- La₂MgPd₃Zn₄ intermetallic (space group P4̄m2): r2SCAN real relative permittivity (n² − k²) at 633 nm -8.3, imaginary part of the dielectric function at 633 nm 12
- Sr₂Ag₃ZnIn₄ intermetallic (space group P4̄m2): r2SCAN real relative permittivity (n² − k²) at 633 nm -13, imaginary part of the dielectric function at 633 nm 14
- Mg2NiPt (space group Cmmm): r2SCAN real relative permittivity (n² − k²) at 633 nm -8.1, imaginary part of the dielectric function at 633 nm 17
- Ni₄In₃Ga₂ intermetallic (space group C2/m): r2SCAN real relative permittivity (n² − k²) at 633 nm -1.4, imaginary part of the dielectric function at 633 nm 16
- Rh4IrPt4 (space group I4/mmm): r2SCAN real relative permittivity (n² − k²) at 633 nm -30, imaginary part of the dielectric function at 633 nm 28
- Ca₅AgAu₄ intermetallic (space group P4/mmm): r2SCAN real relative permittivity (n² − k²) at 633 nm -4.7, imaginary part of the dielectric function at 633 nm 6.3
- VNi₃Al₂ intermetallic (space group P4/mmm): r2SCAN real relative permittivity (n² − k²) at 633 nm 2.7, imaginary part of the dielectric function at 633 nm 15
- lithium nickel germanide Li₃Ni₄Ge₄ (space group I4̄3m): r2SCAN real relative permittivity (n² − k²) at 633 nm 5.6, imaginary part of the dielectric function at 633 nm 14
- hafnium cobalt silicide Hf₂Co₃Si (space group P6₃/mmc): r2SCAN real relative permittivity (n² − k²) at 633 nm -1.8, imaginary part of the dielectric function at 633 nm 25
- Rh₂IrPt intermetallic (space group P4/mmm): r2SCAN real relative permittivity (n² − k²) at 633 nm -33, imaginary part of the dielectric function at 633 nm 32
- TaNb₃W₄ intermetallic (space group Pmmm): r2SCAN real relative permittivity (n² − k²) at 633 nm -4.5, imaginary part of the dielectric function at 633 nm 18
- Hf₂RuPt intermetallic (space group Cmcm): r2SCAN real relative permittivity (n² − k²) at 633 nm 5.5, imaginary part of the dielectric function at 633 nm 25
- niobium ruthenium aluminum boride Nb₅Ru₁₀AlB₄ (space group P4/m): r2SCAN real relative permittivity (n² − k²) at 633 nm 22, imaginary part of the dielectric function at 633 nm 29
- CaGa₂ intermetallic (space group P6₃/mmc): r2SCAN real relative permittivity (n² − k²) at 633 nm 7.7, imaginary part of the dielectric function at 633 nm 53
- YbPo (space group Fm-3m): r²SCAN+rVV10 real relative permittivity (n² − k²) at 633 nm 6.4, imaginary part of the dielectric function at 633 nm 2.5
- V₃Mn₄Al intermetallic (space group Pmmm): r2SCAN real relative permittivity (n² − k²) at 633 nm 6.4, imaginary part of the dielectric function at 633 nm 23
- ScPd₄Al₃ intermetallic (space group R3̄m): r2SCAN real relative permittivity (n² − k²) at 633 nm -2.8, imaginary part of the dielectric function at 633 nm 13
- DyAgSb2 (space group P4/nmm): r2SCAN real relative permittivity (n² − k²) at 633 nm 5.1, imaginary part of the dielectric function at 633 nm 15
- Ti₂V₂Co intermetallic (space group I4/mmm): r2SCAN real relative permittivity (n² − k²) at 633 nm -0.98, imaginary part of the dielectric function at 633 nm 28
- Sc₄IrZnGa₂ intermetallic (space group R3̄m): r2SCAN real relative permittivity (n² − k²) at 633 nm 2.2, imaginary part of the dielectric function at 633 nm 17
- iridium boride Ir₂B₃ (space group C2/m): r2SCAN real relative permittivity (n² − k²) at 633 nm 8.4, imaginary part of the dielectric function at 633 nm 17
- UAsS (space group P4/nmm): r2SCAN real relative permittivity (n² − k²) at 633 nm 0.08, imaginary part of the dielectric function at 633 nm 6.7
- yttrium aluminum germanide Y₃Al₃Ge₂ (space group Cmcm): r2SCAN real relative permittivity (n² − k²) at 633 nm 5.0, imaginary part of the dielectric function at 633 nm 23
- Cu3AsSe4 (space group P-43m): r2SCAN real relative permittivity (n² − k²) at 633 nm 5.0, imaginary part of the dielectric function at 633 nm 7.6
- ScMg₄Zn₅ intermetallic (space group P4/mmm): r2SCAN real relative permittivity (n² − k²) at 633 nm -19, imaginary part of the dielectric function at 633 nm 19
- RhAu₂Ga₈ intermetallic (space group C2/m): r2SCAN real relative permittivity (n² − k²) at 633 nm -19, imaginary part of the dielectric function at 633 nm 27
- MoRh5Zn4 (space group P4/mmm): r2SCAN real relative permittivity (n² − k²) at 633 nm -3.1, imaginary part of the dielectric function at 633 nm 21
- Ti₈C₃N (space group P6₃mc): r2SCAN real relative permittivity (n² − k²) at 633 nm -1.2, imaginary part of the dielectric function at 633 nm 16
- Sr₂AgAu₃Zn₄ intermetallic (space group P4̄m2): r2SCAN real relative permittivity (n² − k²) at 633 nm -13, imaginary part of the dielectric function at 633 nm 14
- NbAl12 (space group Im-3): r2SCAN real relative permittivity (n² − k²) at 633 nm -19, imaginary part of the dielectric function at 633 nm 42
- Cu5GeP (space group P4/mmm): r2SCAN real relative permittivity (n² − k²) at 633 nm -0.78, imaginary part of the dielectric function at 633 nm 8.8
- BiSc₄PTe₂ (space group P2/m): r2SCAN real relative permittivity (n² − k²) at 633 nm 5.7, imaginary part of the dielectric function at 633 nm 10